- an O vacancy holding one H in amorphous In-Ge oxide (In:Ge = 5:1), mean over 7 sites with 4 In around the site: hybrid DFT (HSE06) (remark: a learned potential made the glass; not checked against measurements; leaves out levels buried in the valence band; some of its traps are shallow in r2SCAN, and may ionise in a larger cell) filled Kohn-Sham defect level relative to the conduction band minimum, charge -1 -0.45 eV